{"formula": "threefold-coordinated Si with back bonds to one Ge, one O and one Si near the interface of HfO₂/SiO₂ on Si-strained Si₀.₅Ge₀.₅(001)", "case": "0.4 Å into the Si0.5Ge0.5 from interface 4, the lower (001) face of Si0.5Ge0.5 against SiO2, total charge 0, reaction: Si• + H2 → Si-H + H", "xc": "DFT (r2SCAN)", "remark": "one path at one site in one model; the released atom ends up bonded, not free; the products have a lower arrangement; only H's modes are counted; the same calculation in HSE06 missed its lab check", "change in forward barrier height due to zero-point energy, for hydrogen [eV]": -0.150, "zero-point energy correction to the forward activation energy, with deuterium [eV]": -0.106, "ZPE(transition state) − ZPE(final state) for hydrogen [eV]": -0.163, "change in reverse barrier height due to zero-point energy, D case [eV]": -0.116, "change in reaction energy due to zero-point energy, for hydrogen [eV]": 0.013, "ΔZPE of reaction for D [eV]": 0.009}
{"formula": "an N dangling bond (backed by two Si) near the interface of Si2N2O on Si(001)", "case": "0.9 Å into the amorphous Si2N2O from interface 1, total charge 0, reaction: N-H → bare N + H in a nearby bond", "xc": "DFT (r2SCAN)", "remark": "one path at one site in one model; the bonds that change differ from those named; only H's modes are counted; not checked against measurements", "change in forward barrier height due to zero-point energy, for hydrogen [eV]": -0.148, "zero-point energy correction to the forward activation energy, with deuterium [eV]": -0.105, "ZPE(transition state) − ZPE(final state) for hydrogen [eV]": -0.068, "change in reverse barrier height due to zero-point energy, D case [eV]": -0.048, "change in reaction energy due to zero-point energy, for hydrogen [eV]": -0.080, "ΔZPE of reaction for D [eV]": -0.056}
{"formula": "Si dangling bond back-bonded to three Si atoms near the interface of a Si(001)/SiO₂/HfO₂ stack", "case": "0.4 Å into the Si from interface 1, the upper (001) face of Si against SiO2, total charge +1, reaction: Si-H → bare Si + H in a nearby bond", "xc": "DFT (r2SCAN)", "remark": "one path at one site in one model; the products have a lower arrangement; only H's modes are counted; the same calculation in HSE06 missed its lab check", "change in forward barrier height due to zero-point energy, for hydrogen [eV]": -0.065, "zero-point energy correction to the forward activation energy, with deuterium [eV]": -0.046, "ZPE(transition state) − ZPE(final state) for hydrogen [eV]": -0.076, "change in reverse barrier height due to zero-point energy, D case [eV]": -0.053, "change in reaction energy due to zero-point energy, for hydrogen [eV]": 0.011, "ΔZPE of reaction for D [eV]": 0.008}
{"formula": "V_O defect in the interface region of a-Al₂O₃ on a-InGaZn₄O₇", "case": "2.2 Å into the amorphous InGaZn4O7 from interface 1, total charge +1, reaction: H in the O vacancy → the vacancy + H on a nearby anion", "xc": "DFT (r2SCAN)", "remark": "one path at one site in one model; only H's modes are counted; not checked against measurements", "change in forward barrier height due to zero-point energy, for hydrogen [eV]": -0.054, "zero-point energy correction to the forward activation energy, with deuterium [eV]": -0.038, "ZPE(transition state) − ZPE(final state) for hydrogen [eV]": -0.203, "change in reverse barrier height due to zero-point energy, D case [eV]": -0.144, "change in reaction energy due to zero-point energy, for hydrogen [eV]": 0.149, "ΔZPE of reaction for D [eV]": 0.105}
{"formula": "V_O defect in the interface region of a-Al₂O₃ on a-InGa₃Zn₂O₈", "case": "6.7 Å into the amorphous InGa3Zn2O8 from interface 2, total charge 0, reaction: the O vacancy + H2 → 2 H on its cations", "xc": "DFT (r2SCAN)", "remark": "one path at one site in one model; only H's modes are counted; not checked against measurements", "change in forward barrier height due to zero-point energy, for hydrogen [eV]": -0.127, "zero-point energy correction to the forward activation energy, with deuterium [eV]": -0.090, "ZPE(transition state) − ZPE(final state) for hydrogen [eV]": -0.085, "change in reverse barrier height due to zero-point energy, D case [eV]": -0.060, "change in reaction energy due to zero-point energy, for hydrogen [eV]": -0.041, "ΔZPE of reaction for D [eV]": -0.029}
{"formula": "O vacancy close to the GaN(0001)/Al₂O₃ interface", "case": "4.8 Å into the amorphous Al2O3 from interface 1, the Ga face, (0001), of GaN against Al2O3, total charge +1, reaction: H in the O vacancy → the vacancy + H on a nearby anion", "xc": "DFT (r2SCAN)", "remark": "one path at one site in one model; only H's modes are counted; not checked against measurements", "change in forward barrier height due to zero-point energy, for hydrogen [eV]": -0.075, "zero-point energy correction to the forward activation energy, with deuterium [eV]": -0.053, "ZPE(transition state) − ZPE(final state) for hydrogen [eV]": -0.160, "change in reverse barrier height due to zero-point energy, D case [eV]": -0.113, "change in reaction energy due to zero-point energy, for hydrogen [eV]": 0.085, "ΔZPE of reaction for D [eV]": 0.060}
{"formula": "defect-free O site near the all-amorphous interface of Al₂O₃ on InGaZnO₄", "case": "3.8 Å into the amorphous InGaZnO4 from interface 1, total charge +1, reaction: O-H → H on another O, sought towards the channel's middle", "xc": "DFT (r2SCAN)", "remark": "one path at one site in one model; the reactants have a lower arrangement; only H's modes are counted, with one too many at the saddle; not checked against measurements", "change in forward barrier height due to zero-point energy, for hydrogen [eV]": -0.092, "zero-point energy correction to the forward activation energy, with deuterium [eV]": -0.065, "ZPE(transition state) − ZPE(final state) for hydrogen [eV]": -0.102, "change in reverse barrier height due to zero-point energy, D case [eV]": -0.072, "change in reaction energy due to zero-point energy, for hydrogen [eV]": 0.010, "ΔZPE of reaction for D [eV]": 0.007}
{"formula": "three-coordinated Si defect (2 × N, 1 × O neighbors) near the interface of Si(001) with Si₄O₅N₂", "case": "1.9 Å into the amorphous Si4O5N2 from interface 1, total charge +1, reaction: Si-H + H on an anion → bare Si + H2", "xc": "DFT (r2SCAN)", "remark": "one path at one site in one model; the bonds that change differ from those named; the reactants have a lower arrangement; only H's modes are counted; not checked against measurements", "change in forward barrier height due to zero-point energy, for hydrogen [eV]": -0.194, "zero-point energy correction to the forward activation energy, with deuterium [eV]": -0.137, "ZPE(transition state) − ZPE(final state) for hydrogen [eV]": 0.038, "change in reverse barrier height due to zero-point energy, D case [eV]": 0.027, "change in reaction energy due to zero-point energy, for hydrogen [eV]": -0.232, "ΔZPE of reaction for D [eV]": -0.164}
{"formula": "near-interface Si dangling bond with three N back-bonds at Si₃N₄ on both polar faces of GaN", "case": "1.0 Å into the amorphous Si3N4 from interface 2, the N face, (000-1), of GaN against Si3N4, total charge 0, reaction: Si-H + H′2 → Si-H′ + HH′", "xc": "DFT (r2SCAN)", "remark": "one path at one site in one model; only H's modes are counted; not checked against measurements", "change in forward barrier height due to zero-point energy, for hydrogen [eV]": -0.068, "zero-point energy correction to the forward activation energy, with deuterium [eV]": -0.048, "ZPE(transition state) − ZPE(final state) for hydrogen [eV]": -0.032, "change in reverse barrier height due to zero-point energy, D case [eV]": -0.023, "change in reaction energy due to zero-point energy, for hydrogen [eV]": -0.036, "ΔZPE of reaction for D [eV]": -0.025}
{"formula": "an O vacancy near the interface of SiO2 on the polar faces of GaN", "case": "0.7 Å into the amorphous SiO2 from interface 1, the Ga face, (0001), of GaN against SiO2, total charge +1, reaction: H in the O vacancy → the vacancy + H on a nearby anion", "xc": "DFT (r2SCAN)", "remark": "one path at one site in one model; only H's modes are counted; not checked against measurements", "change in forward barrier height due to zero-point energy, for hydrogen [eV]": -0.059, "zero-point energy correction to the forward activation energy, with deuterium [eV]": -0.041, "ZPE(transition state) − ZPE(final state) for hydrogen [eV]": -0.136, "change in reverse barrier height due to zero-point energy, D case [eV]": -0.096, "change in reaction energy due to zero-point energy, for hydrogen [eV]": 0.078, "ΔZPE of reaction for D [eV]": 0.055}
{"formula": "a regular O atom near the interface of amorphous HfO2 on amorphous In2O3", "case": "0.3 Å into the amorphous In2O3 from interface 2, total charge +1, reaction: O-H → H on another O, sought towards the channel's middle", "xc": "DFT (r2SCAN)", "remark": "one path at one site in one model; only H's modes are counted; not checked against measurements", "change in forward barrier height due to zero-point energy, for hydrogen [eV]": -0.136, "zero-point energy correction to the forward activation energy, with deuterium [eV]": -0.096, "ZPE(transition state) − ZPE(final state) for hydrogen [eV]": -0.137, "change in reverse barrier height due to zero-point energy, D case [eV]": -0.097, "change in reaction energy due to zero-point energy, for hydrogen [eV]": 0.001, "ΔZPE of reaction for D [eV]": 0.001}
{"formula": "an O vacancy near the interface of amorphous HfO2 on amorphous Al2O3", "case": "1.9 Å into the amorphous Al2O3 from interface 1, total charge 0, reaction: the O vacancy + H2 → 2 H on its cations", "xc": "DFT (r2SCAN)", "remark": "one path at one site in one model; only H's modes are counted; not checked against measurements", "change in forward barrier height due to zero-point energy, for hydrogen [eV]": -0.073, "zero-point energy correction to the forward activation energy, with deuterium [eV]": -0.051, "ZPE(transition state) − ZPE(final state) for hydrogen [eV]": -0.097, "change in reverse barrier height due to zero-point energy, D case [eV]": -0.069, "change in reaction energy due to zero-point energy, for hydrogen [eV]": 0.025, "ΔZPE of reaction for D [eV]": 0.018}
{"formula": "dangling bond on a Si atom with two Si-Ge bonds and one Si-O bond near the interface of a HfO₂/SiO₂ gate stack on Si₀.₇₅Ge₀.₂₅(001) pseudomorphically strained to Si", "case": "0.4 Å into the Si0.75Ge0.25 from interface 4, the lower (001) face of Si0.75Ge0.25 against SiO2, total charge 0, reaction: Si-H → H in one of that atom's back bonds", "xc": "DFT (r2SCAN)", "remark": "one path at one site in one model; only H's modes are counted; the same calculation in HSE06 missed its lab check", "change in forward barrier height due to zero-point energy, for hydrogen [eV]": -0.055, "zero-point energy correction to the forward activation energy, with deuterium [eV]": -0.039, "ZPE(transition state) − ZPE(final state) for hydrogen [eV]": -0.027, "change in reverse barrier height due to zero-point energy, D case [eV]": -0.019, "change in reaction energy due to zero-point energy, for hydrogen [eV]": -0.028, "ΔZPE of reaction for D [eV]": -0.020}
{"formula": "Si dangling bond back-bonded to three C atoms near the interface of SiO₂ on the polar faces of 4H-SiC (model 3)", "case": "0.6 Å into the 4H-SiC from interface 1, the Si face, (0001), of 4H-SiC against SiO2, total charge 0, reaction: Si• + H2 → Si-H + H", "xc": "DFT (r2SCAN)", "remark": "one path at one site in one model; the released atom ends up bonded, not free; the reactants have a lower arrangement; only H's modes are counted; the same calculation in HSE06 missed its lab check", "change in forward barrier height due to zero-point energy, for hydrogen [eV]": -0.085, "zero-point energy correction to the forward activation energy, with deuterium [eV]": -0.060, "ZPE(transition state) − ZPE(final state) for hydrogen [eV]": -0.168, "change in reverse barrier height due to zero-point energy, D case [eV]": -0.119, "change in reaction energy due to zero-point energy, for hydrogen [eV]": 0.083, "ΔZPE of reaction for D [eV]": 0.058}
{"formula": "near-interface Ge dangling bond with three Ge back-bonds at SiO₂/Ge(001)", "case": "0.7 Å into the Ge from interface 1, total charge 0, reaction: Ge• + H2O → Ge-OH + H", "xc": "DFT (r2SCAN)", "remark": "one path at one site in one model; a route with other bond changes is lower; the released atom ends up bonded, not free; an end point may not be fully relaxed; more than one step, with one saddle converged; the path dips below its end; only H's modes are counted; not checked against measurements", "change in forward barrier height due to zero-point energy, for hydrogen [eV]": -0.184, "zero-point energy correction to the forward activation energy, with deuterium [eV]": -0.130, "ZPE(transition state) − ZPE(final state) for hydrogen [eV]": -0.078, "change in reverse barrier height due to zero-point energy, D case [eV]": -0.055, "change in reaction energy due to zero-point energy, for hydrogen [eV]": -0.107, "ΔZPE of reaction for D [eV]": -0.075}
{"formula": "a regular Al-O bond near the interface of amorphous Al2O3 on amorphous In3GaZn2O8", "case": "2.8 Å into the amorphous Al2O3 from interface 2, total charge 0, reaction: Al-O + H2O → Al-OH + H-O", "xc": "DFT (r2SCAN)", "remark": "one path at one site in one model; the bonds that change differ from those named; may include a change elsewhere in the stack; only H's modes are counted, with one too many at the saddle; not checked against measurements", "change in forward barrier height due to zero-point energy, for hydrogen [eV]": -0.096, "zero-point energy correction to the forward activation energy, with deuterium [eV]": -0.068, "ZPE(transition state) − ZPE(final state) for hydrogen [eV]": -0.109, "change in reverse barrier height due to zero-point energy, D case [eV]": -0.077, "change in reaction energy due to zero-point energy, for hydrogen [eV]": 0.013, "ΔZPE of reaction for D [eV]": 0.009}
{"formula": "near-interface N dangling bond back-bonded to two Si and one Al for Si₃N₄ on polar Al₀.₂₅Ga₀.₇₅N faces", "case": "1.2 Å into the amorphous Si3N4 from interface 1, the metal face, (0001), of Al0.25Ga0.75N against Si3N4, total charge 0, reaction: N• + H2 → N-H + H", "xc": "DFT (r2SCAN)", "remark": "one path at one site in one model; the released atom ends up bonded, not free; an end point may not be fully relaxed; the start is hardly a minimum; only H's modes are counted, with one too many at the saddle; not checked against measurements", "change in forward barrier height due to zero-point energy, for hydrogen [eV]": -0.026, "zero-point energy correction to the forward activation energy, with deuterium [eV]": -0.018, "ZPE(transition state) − ZPE(final state) for hydrogen [eV]": -0.102, "change in reverse barrier height due to zero-point energy, D case [eV]": -0.072, "change in reaction energy due to zero-point energy, for hydrogen [eV]": 0.076, "ΔZPE of reaction for D [eV]": 0.054}
{"formula": "V_O near the interface of m-HfO₂ (001) over amorphous SiO₂", "case": "2.2 Å into the amorphous SiO2 from interface 1, total charge 0, reaction: Si-Si + H2 → Si-H + H-Si", "xc": "DFT (r2SCAN)", "remark": "one path at one site in one model; a route with other bond changes is lower; an end point may not be fully relaxed; may include a change elsewhere in the stack; the path dips below its end; only H's modes are counted, with one too many at the saddle; not checked against measurements", "change in forward barrier height due to zero-point energy, for hydrogen [eV]": 0.036, "zero-point energy correction to the forward activation energy, with deuterium [eV]": 0.025, "ZPE(transition state) − ZPE(final state) for hydrogen [eV]": -0.133, "change in reverse barrier height due to zero-point energy, D case [eV]": -0.094, "change in reaction energy due to zero-point energy, for hydrogen [eV]": 0.169, "ΔZPE of reaction for D [eV]": 0.120}
{"formula": "V_O defect in the interface region of a-HfO₂ on a-In₃GaZn₂O₈", "case": "2.0 Å into the amorphous HfO2 from interface 1, total charge +1, reaction: H in the O vacancy → the vacancy + H on a nearby anion", "xc": "DFT (r2SCAN)", "remark": "one path at one site in one model; may include a change elsewhere in the stack; the products have a lower arrangement; only H's modes are counted; not checked against measurements", "change in forward barrier height due to zero-point energy, for hydrogen [eV]": -0.039, "zero-point energy correction to the forward activation energy, with deuterium [eV]": -0.028, "ZPE(transition state) − ZPE(final state) for hydrogen [eV]": -0.168, "change in reverse barrier height due to zero-point energy, D case [eV]": -0.119, "change in reaction energy due to zero-point energy, for hydrogen [eV]": 0.128, "ΔZPE of reaction for D [eV]": 0.091}
{"formula": "defect-free O site near the all-amorphous interface of SiO₂ on InGaZnO₄", "case": "3.1 Å into the amorphous InGaZnO4 from interface 2, total charge +1, reaction: O-H → H on another O, sought towards the channel's middle", "xc": "DFT (r2SCAN)", "remark": "one path at one site in one model; the reactants have a lower arrangement; only H's modes are counted; not checked against measurements", "change in forward barrier height due to zero-point energy, for hydrogen [eV]": -0.130, "zero-point energy correction to the forward activation energy, with deuterium [eV]": -0.092, "ZPE(transition state) − ZPE(final state) for hydrogen [eV]": -0.130, "change in reverse barrier height due to zero-point energy, D case [eV]": -0.092, "change in reaction energy due to zero-point energy, for hydrogen [eV]": -0.001, "ΔZPE of reaction for D [eV]": -0.001}
{"formula": "defect-free O site near the all-amorphous interface of HfO₂ on InGaZn₄O₇", "case": "2.9 Å into the amorphous InGaZn4O7 from interface 2, total charge +1, reaction: O-H → H on another O, sought towards the channel's middle", "xc": "DFT (r2SCAN)", "remark": "one path at one site in one model; the reactants have a lower arrangement; only H's modes are counted; not checked against measurements", "change in forward barrier height due to zero-point energy, for hydrogen [eV]": -0.149, "zero-point energy correction to the forward activation energy, with deuterium [eV]": -0.105, "ZPE(transition state) − ZPE(final state) for hydrogen [eV]": -0.145, "change in reverse barrier height due to zero-point energy, D case [eV]": -0.103, "change in reaction energy due to zero-point energy, for hydrogen [eV]": -0.004, "ΔZPE of reaction for D [eV]": -0.003}
{"formula": "a Ge dangling bond (backed by three Ge) near the interface of Al2O3 on Ge(001)", "case": "0.7 Å into the Ge from interface 1, the upper (001) face of Ge against Al2O3, total charge 0, reaction: Ge• + H2O → Ge-OH + H", "xc": "DFT (r2SCAN)", "remark": "one path at one site in one model; the released atom ends up bonded, not free; the start is hardly a minimum; only H's modes are counted, with one too many at the saddle; not checked against measurements", "change in forward barrier height due to zero-point energy, for hydrogen [eV]": -0.077, "zero-point energy correction to the forward activation energy, with deuterium [eV]": -0.055, "ZPE(transition state) − ZPE(final state) for hydrogen [eV]": -0.117, "change in reverse barrier height due to zero-point energy, D case [eV]": -0.082, "change in reaction energy due to zero-point energy, for hydrogen [eV]": 0.039, "ΔZPE of reaction for D [eV]": 0.028}
{"formula": "an O vacancy near the interface of Al2O3 on 4H-SiC(0001)", "case": "0.8 Å into the amorphous Al2O3 from interface 1, the Si face, (0001), of 4H-SiC against Al2O3, total charge 0, reaction: the O vacancy + H2 → 2 H on its cations", "xc": "DFT (r2SCAN)", "remark": "one path at one site in one model; only H's modes are counted; not checked against measurements", "change in forward barrier height due to zero-point energy, for hydrogen [eV]": 0.024, "zero-point energy correction to the forward activation energy, with deuterium [eV]": 0.017, "ZPE(transition state) − ZPE(final state) for hydrogen [eV]": -0.037, "change in reverse barrier height due to zero-point energy, D case [eV]": -0.026, "change in reaction energy due to zero-point energy, for hydrogen [eV]": 0.061, "ΔZPE of reaction for D [eV]": 0.043}
{"formula": "regular Si-N bond near the interface of nitrided SiO2 on Si(001)", "case": "1.5 Å into the amorphous SiO2 from interface 1, total charge 0, reaction: Si-N + H2 → Si-H + H-N", "xc": "DFT (r2SCAN)", "remark": "one path at one site in one model; may include a change elsewhere in the stack; the reactants have a lower arrangement; only H's modes are counted; not checked against measurements", "change in forward barrier height due to zero-point energy, for hydrogen [eV]": 0.008, "zero-point energy correction to the forward activation energy, with deuterium [eV]": 0.006, "ZPE(transition state) − ZPE(final state) for hydrogen [eV]": -0.160, "change in reverse barrier height due to zero-point energy, D case [eV]": -0.113, "change in reaction energy due to zero-point energy, for hydrogen [eV]": 0.168, "ΔZPE of reaction for D [eV]": 0.119}
{"formula": "regular silicon-silicon bond near the interface of SiO₂ on Si₀.₇₅Ge₀.₂₅(001) biaxially strained to match silicon", "case": "1.6 Å into the Si0.75Ge0.25 from interface 1, total charge 0, reaction: Si-Si + NH3 → Si-NH2 + H-Si", "xc": "DFT (r2SCAN)", "remark": "one path at one site in one model; the start differs between HSE06 and r2SCAN; only H's modes are counted; not checked against measurements", "change in forward barrier height due to zero-point energy, for hydrogen [eV]": -0.168, "zero-point energy correction to the forward activation energy, with deuterium [eV]": -0.119, "ZPE(transition state) − ZPE(final state) for hydrogen [eV]": -0.061, "change in reverse barrier height due to zero-point energy, D case [eV]": -0.043, "change in reaction energy due to zero-point energy, for hydrogen [eV]": -0.107, "ΔZPE of reaction for D [eV]": -0.076}
{"formula": "V_O near the interface of orthorhombic Hf₀.₅Zr₀.₅O₂ with its (100) face on amorphous SiO₂", "case": "5.0 Å into the amorphous SiO2 from interface 1, total charge 0, reaction: Si-Si + H2 → Si-H + H-Si", "xc": "DFT (r2SCAN)", "remark": "one path at one site in one model; may include a change elsewhere in the stack; only H's modes are counted; not checked against measurements", "change in forward barrier height due to zero-point energy, for hydrogen [eV]": 0.074, "zero-point energy correction to the forward activation energy, with deuterium [eV]": 0.052, "ZPE(transition state) − ZPE(final state) for hydrogen [eV]": -0.101, "change in reverse barrier height due to zero-point energy, D case [eV]": -0.072, "change in reaction energy due to zero-point energy, for hydrogen [eV]": 0.175, "ΔZPE of reaction for D [eV]": 0.124}
{"formula": "a Ge dangling bond (backed by two O and one Ge) near the interface of GeO2 on Ge(001) (model 2)", "case": "1.1 Å into the amorphous GeO2 from interface 1, total charge 0, reaction: Ge• + H2O → Ge-OH + H", "xc": "DFT (r2SCAN)", "remark": "one path at one site in one model; the released atom ends up bonded, not free; an end point may not be fully relaxed; more than one step, with one saddle converged; the path dips below its start; only H's modes are counted; not checked against measurements", "change in forward barrier height due to zero-point energy, for hydrogen [eV]": -0.252, "zero-point energy correction to the forward activation energy, with deuterium [eV]": -0.178, "ZPE(transition state) − ZPE(final state) for hydrogen [eV]": -0.147, "change in reverse barrier height due to zero-point energy, D case [eV]": -0.104, "change in reaction energy due to zero-point energy, for hydrogen [eV]": -0.105, "ΔZPE of reaction for D [eV]": -0.074}
{"formula": "V_O defect in the interface region of a-ZrO₂ on a-Al₂O₃", "case": "0.1 Å into the amorphous Al2O3 from interface 1, total charge 0, reaction: the O vacancy + H2 → 2 H on its cations", "xc": "DFT (r2SCAN)", "remark": "one path at one site in one model; more than one step, with one saddle converged; only H's modes are counted; not checked against measurements", "change in forward barrier height due to zero-point energy, for hydrogen [eV]": 0.002, "zero-point energy correction to the forward activation energy, with deuterium [eV]": 0.002, "ZPE(transition state) − ZPE(final state) for hydrogen [eV]": -0.034, "change in reverse barrier height due to zero-point energy, D case [eV]": -0.024, "change in reaction energy due to zero-point energy, for hydrogen [eV]": 0.037, "ΔZPE of reaction for D [eV]": 0.026}
{"formula": "defect-free O site near the all-amorphous interface of HfO₂ on InGaZnO₄", "case": "0.7 Å into the amorphous InGaZnO4 from interface 1, total charge +1, reaction: O-H → H on another O, sought towards the channel's middle", "xc": "DFT (r2SCAN)", "remark": "one path at one site in one model; only H's modes are counted; not checked against measurements", "change in forward barrier height due to zero-point energy, for hydrogen [eV]": -0.119, "zero-point energy correction to the forward activation energy, with deuterium [eV]": -0.084, "ZPE(transition state) − ZPE(final state) for hydrogen [eV]": -0.143, "change in reverse barrier height due to zero-point energy, D case [eV]": -0.101, "change in reaction energy due to zero-point energy, for hydrogen [eV]": 0.024, "ΔZPE of reaction for D [eV]": 0.017}
{"formula": "a Ga dangling bond (backed by three As) near the interface of HfO2 on GaAs(110)", "case": "1.0 Å into the GaAs from interface 2, the lower (110) face of GaAs against HfO2, total charge +1, reaction: Ga-H + H on an anion → bare Ga + H2", "xc": "DFT (r2SCAN)", "remark": "one path at one site in one model; the reactants have a lower arrangement; only H's modes are counted; not checked against measurements", "change in forward barrier height due to zero-point energy, for hydrogen [eV]": -0.089, "zero-point energy correction to the forward activation energy, with deuterium [eV]": -0.063, "ZPE(transition state) − ZPE(final state) for hydrogen [eV]": 0.008, "change in reverse barrier height due to zero-point energy, D case [eV]": 0.006, "change in reaction energy due to zero-point energy, for hydrogen [eV]": -0.097, "ΔZPE of reaction for D [eV]": -0.069}
{"formula": "unsaturated As bond with As, Ga and In back-bonds, one each, near the interface of Al₂O₃ on As-terminated In₀.₅Ga₀.₅As(001)", "case": "1.3 Å into the In0.5Ga0.5As from interface 1, the upper As-terminated (001) face of In0.5Ga0.5As against Al2O3, total charge +1, reaction: As-H + H in a bond of the channel → bare As + H2", "xc": "DFT (r2SCAN)", "remark": "one path at one site in one model; the bonds that change differ from those named; the reactants have a lower arrangement; a lower spin state wasn't relaxed; only H's modes are counted; not checked against measurements", "change in forward barrier height due to zero-point energy, for hydrogen [eV]": -0.117, "zero-point energy correction to the forward activation energy, with deuterium [eV]": -0.082, "ZPE(transition state) − ZPE(final state) for hydrogen [eV]": -0.080, "change in reverse barrier height due to zero-point energy, D case [eV]": -0.057, "change in reaction energy due to zero-point energy, for hydrogen [eV]": -0.036, "ΔZPE of reaction for D [eV]": -0.026}
{"formula": "silicon dangling bond with two Si neighbors and one O neighbor, near the interface between Si(001) and HfO₂", "case": "0.4 Å into the Si from interface 1, the upper (001) face of Si against HfO2, total charge 0, reaction: Si• + H2O → Si-OH + H", "xc": "DFT (r2SCAN)", "remark": "one path at one site in one model; the released atom ends up bonded, not free; only H's modes are counted, with one too many at the saddle; not checked against measurements", "change in forward barrier height due to zero-point energy, for hydrogen [eV]": -0.131, "zero-point energy correction to the forward activation energy, with deuterium [eV]": -0.093, "ZPE(transition state) − ZPE(final state) for hydrogen [eV]": -0.042, "change in reverse barrier height due to zero-point energy, D case [eV]": -0.030, "change in reaction energy due to zero-point energy, for hydrogen [eV]": -0.089, "ΔZPE of reaction for D [eV]": -0.063}